[GGA-PBE] V2HfTa2C5 [Immm], +0.8% biaxial strain in the (010) plane (remark: doubtful: the k-mesh, or the interpolation on it, may be too coarse): density of states N(E) averaged over approximately EF ± 0.2 eV = 0.379 states/eV per atom
[r²SCAN] AlInPSb [R3m], +4.5% equibiaxial strain in (0001) (remark: doubtful): density of states N(E) averaged over approximately EF ± 0.2 eV = 0.029 states/eV per atom
[PBE+SOC] α-tin [Fd-3m]: density of states N(E) averaged over approximately EF ± 0.2 eV = 0.086 states/eV per atom
[GGA-PBEsol] GaInNAs [R3m], -1.2% equibiaxial strain in (0001): density of states N(E) averaged over approximately EF ± 0.2 eV = 0.321 states/eV per atom
[r²SCAN] Ta2SnCGe2 [I-4m2]: density of states N(E) averaged over approximately EF ± 0.2 eV = 0.570 states/eV per atom
[DFT-LDA] SnSi4C [P3m1], -1.6% equibiaxial strain in (0001): density of states N(E) averaged over approximately EF ± 0.2 eV = 0.241 states/eV per atom
[PW91] VMnP2 [P-3m1]: density of states N(E) averaged over approximately EF ± 0.2 eV = 0.770 states/eV per atom, average Fermi velocity = 2.436 10⁵ m/s, spin polarization near EF = -0.77 %, maximum local spin moment = 1.684 μB
[GGA-PBE] SrCaPd4As4 [C2/m]: density of states N(E) averaged over approximately EF ± 0.2 eV = 0.413 states/eV per atom